Simulation summary

When orthorhombic ZrRhCuZn (space group F222) is calculated with PBEsol, the volume is 14.9 Å³ per atom. When iron replacing aluminum (Fe_{Al}) (site 3 of 3) in monoclinic Co5NiAl6 (space group P2/m) (1 of 18 replaced) is calculated with r2SCAN+rVV10 (remark: doubtful), the density of states within about 0.4 eV of the Fermi level is 0.338 states/eV per atom, the spin polarisation near the Fermi level is 27.17 %, the net spin moment of the cell is 8.843 μB and the largest spin moment on one atom is 3.059 μB. We ran HSE06 on the (1 0 0) face of orthorhombic ZrRh2 (space group Pnma) (slab thickness = 5.5 Å) (remark: doubtful: it includes the strain energy of another functional's geometry) and found that its surface energy is 2.17 J/m². We ran r2SCAN on the (0 1 0) face of orthorhombic Y6PtZn5 (space group Cmmm) (slab thickness = 22.3 Å) and found that its work function is 3.59 eV. We ran r2SCAN on a neutral H interstitial in Zr6VSb2 (space group P31m) (27-atom cell) and found that its largest shift of a host atom is 0.081 Å. When sulfur replacing arsenic (S_{As}) (site 2 of 2) in orthorhombic Ga7PAs2Sb4 (space group Imm2) (1 of 4 replaced) is calculated with r2SCAN, the lattice constant a is 4.231 Å, the lattice constant b is 4.199 Å, the lattice constant c is 40.52 Å, the mean distance from the doped site to its 4 nearest neighbours is 2.496 Å and the change in volume per atom is -0.028 %. When the (0 1 0) face of monoclinic MgCd2O3 (space group Cc) (slab thickness = 5.2 Å) is calculated with LDA (remark: doubtful: it includes the strain energy of another functional's geometry), the surface energy is 1.20 J/m². When gallium replacing germanium (Ga_{Ge}) (next to 5 Ge, 2 Ta and 3 W) in orthorhombic Ta2WGe6 (space group C222) (1 of 24 replaced) is calculated with r2SCAN+rVV10, the substitution energy is -0.48 eV. When orthorhombic Cs4Pb2Cl4IBr3 (space group Amm2) is calculated with WC (remark: doubtful: it includes the strain energy of another functional's geometry), the energy of mixing from Cs2PbCl2Br2 and Cs2PbCl2I2 in the I4/mmm structure is 1.608 meV/atom. When a (110) surface slab of SrTiF6 (slab thickness of about 9 Å, indexed in the ordered cell, F atoms nearest the surface replaced with Cl) is calculated with HISS, the electron affinity is 4.57 eV. When monoclinic Nb11PdSe16 (space group Pm) is calculated with optPBE-vdW, the density of states within about 0.4 eV of the Fermi level is 0.434 states/eV per atom. When copper replacing zinc (Cu_{Zn}) (site 3 of 5) in monoclinic Be5Zn5S8Te2 (space group Cm) (1 of 10 replaced) is calculated with r2SCAN+D4, the substitution energy is 1.02 eV.